At the r2SCAN meta-GGA level, the trigonal Fe2Ni(02-21) surface (space group No. 164) shows an E_surf of 2.38 J/m².